DFT results

When GaB2P3 in P3m1 (at 16 GPa) is calculated with HSE, the calculated smallest direct gap is 2.029 eV.
We ran MACE-MPA-0 (machine-learned potential) on MgSn3S2Se2 in R3m and found that its formation energy is -0.6 eV per atom.
We ran GGA-PBEsol on Ti2WCu in Fm-3m (remark: without LO-TO splitting) and found that its highest phonon wavenumber at q = 0 (without LO–TO splitting) is 270 cm⁻¹.
When GePtO4 in I41md is calculated with r²SCAN+rVV10, the CBM effective mass is 0.46 m0.